YRu₂GeSi (I4mm), (001) in-plane biaxial strain of +1%; PBEsol+DMFT; maximum long-time d-shell magnetic moment in the paramagnetic phase: 0.055 μB; maximum instantaneous local moment of a d shell: 1.436 μB; quasiparticle mass renormalisation: 1.081
CrRu₂In (R3̄m); PBEsol+DMFT (remark: not the ground state); maximum long-time d-shell magnetic moment in the paramagnetic phase: 1.894 μB; maximum instantaneous local moment of a d shell: 2.626 μB; quasiparticle mass renormalisation: 2.726
TiTa₂Si₆ (C222); PBEsol+DMFT; maximum long-time d-shell magnetic moment in the paramagnetic phase: 0.052 μB; maximum instantaneous local moment of a d shell: 1.627 μB
Au2Mn (C2/m); PBEsol+DMFT; maximum long-time d-shell magnetic moment in the paramagnetic phase: 3.899 μB; maximum instantaneous local moment of a d shell: 3.986 μB